DFT results

| compound | space group | case | functional | remark | ΔE_rel at q = +1, initial geometry q = 0 [eV] | S (q = +1, from the q = 0 geometry) | effective phonon energy at charge +1, +1/0 configuration coordinate [meV] | ΔE_rel at q = 0, initial geometry q = +1 [eV] | S (q = 0, from the q = +1 geometry) | effective phonon energy at charge 0, +1/0 configuration coordinate [meV] |
|---|---|---|---|---|---|---|---|---|---|---|
| diamond cubic silicon | - | sulfur at a substitutional site complexed with gold at a substitutional site, spin magnetic moments of 2 and 1 μB in charge states +1 and 0, respectively | HSE06 | the spin is unsure; such values missed their lab check | 0.17 | 11 | 16 | 0.15 | 10 | 14 |
| bixbyite In2O3 | Ia-3 | Au on In's site, on the In site with 6 O neighbours at a mean 2.18 Å, net spin 1 μB at charge +1 and 0 μB at charge 0, in a metastable form at charge 0 | HSE06 | one charge is never the lowest (negative U); such values missed their lab check | 1.09 | 28 | 35 | 1.21 | 38 | 28 |